O vacancy with two H inside, in non-crystalline InGaZnO₄ by HSE06 (remark: a learned potential made the glass; not checked against measurements; a larger cell would probably lower r2SCAN's barrier at some sites) => site-to-site standard deviation of the minimum single-hop activation energy for 2 M–H → H₂ (q = 0) 0.17 eV
Ti₂AlC (titanium aluminum carbide) (P6₃/mmc, #194), interstitial H atom, energetically preferred site, H with 1 Al and 3 Ti neighbors by r²SCAN => net Bader charge of hydrogen -0.92 e, Bader atomic volume of hydrogen 6.8 Å^3
bond scission in a free HfH₃(SH) molecule to form HfH₃ and SH by r2SCAN-D4//ωB97X-D3(BJ) (remark: not checked against measurements) => bond dissociation energy (BDE) at 0 K 4.29 eV
interstitial C at the 31° (-5 -3 4)/(-3 2 1) asymmetric grain boundary in θ-CuAl₂, site ranked 86 of 95 by stability with a machine-learned interatomic potential (1 = most stable), 0.91 solute atoms/nm² by PBEsol (remark: not checked against measurements) => E(segregated) − E(most stable site in bulk CuAl₂) 0.78 eV
Pt₅SnP (platinum tin phosphide) (P4/mmm, #123), geometry optimized at the r²SCAN level by r2SCAN+SOC (remark: the lattice has imaginary phonons at 295 K in one or more functionals) => ballistic conductance per unit area across the (001) plane 0.491 ×10¹⁵ S/m², ballistic conductance per unit area across the (100) plane 0.367 ×10¹⁵ S/m², ballistic conductance per unit area across the (110) plane 0.402 ×10¹⁵ S/m², ballistic conductance per unit area across the (101) plane 0.422 ×10¹⁵ S/m², ballistic conductance per unit area across the (111) plane 0.418 ×10¹⁵ S/m²
amorphous ternary oxide containing indium and gallium in a mole ratio of 1 to 2, nearest metal to an H on metal at an O vacancy holding one H (charge -1; with two electrons trapped on metals) by HSE06 ΔSCF on r2SCAN geometries (remark: not checked against measurements; a learned potential made the glass; without the cell's charged background, about 0.2 eV higher per unit of positive charge; some sites may ionize in a larger cell; most sites are probably less stable than at charge +1) => Ga 2p ⟨ΔEb⟩ over 4 Ga sites (zero at the mean Ga binding energy of the film without defects) -0.22 eV, lowest shift in Ga 2p core-electron binding energy (ΔCEBE) among 4 gallium sites, measured from the gallium mean in the defect-free film -0.56 eV, XPS binding-energy shift of Ga 2p from the gallium average in the defect-free film (highest value among 4 sites where the probed atom is Ga) 0.11 eV
H-terminated Ge(111), band of the bend of GeH bonded to three Ge (2 modes per cell) at the reacting site before the step AsH3(g) + H* → AsH2* + H2(g) (at a surface Ge atom), slab model with a cell area of 1.2 nm² by r2SCAN+rVV10 (remark: not checked against measurements; this method's intensities are noisy on Si and Ge, and weak ones by twofold or more) => out-of-plane IR intensity per cell 0.3 km/mol
[Hf(C₆H₅O₇)(OH)₃]²⁻ anion in water, octahedral, singlet, ligand bound by 1 alcohol OH and 2 carboxyl O, protonated at coordinated alcohol O; ligand, in any protonation state: citrate by ωB97M-V/SMD//B3LYP-D4 with 12 explicit outer waters => total intrinsic atomic orbital (IAO) charge on the outer waters -0.63 e
the gas-phase dissociative electron attachment e⁻ + Mo(O)Me → MoMe⁻ + O by ωB97M-V//ωB97X-D3(BJ) (remark: not checked against measurements) => thermochemical onset at 0 K 5.40 eV
initially bare monoclinic HfO2(-111), after replacing 0.8 O per nm² by 2 Br each, reaction O(surface) + Br2(g) → 2 Br(surface) + 1/2 O2(g), 1.31 nm² cell by r2SCAN+rVV10 (remark: not checked against measurements) => mean reaction energy between zero coverage and this coverage -1.05 eV
gas-phase reaction GeBr3 → GeBr2 + Br by a collision-limit estimate on ωB97M(2)//PBE0-D3(BJ) (remark: not checked against measurements) => upper limit of log10 k∞ (k∞ in s⁻¹) at 200 °C 1.0, upper limit of log10 k∞ (k∞ in s⁻¹) at 300 °C 3.6, upper limit of log10 k∞ (k∞ in s⁻¹) at 400 °C 5.5
a-InGaZnO (In:Ga:Zn = 3:1:1), O atom (bonded to 2 In and 1 Ga; 2.70 Å from the defect) at interstitial H (charge -1; as H on metal; nearest metals Ga at 1.6 Å, Ga at 2.1 Å, Ga at 3.1 Å, In at 3.2 Å and In at 3.2 Å) by LAK on r2SCAN geometries (remark: such values missed their lab check; a learned potential made the glass; usually not the lowest form at this charge) => electric quadrupole coupling constant C_Q of the O-17 nucleus 4.31 MHz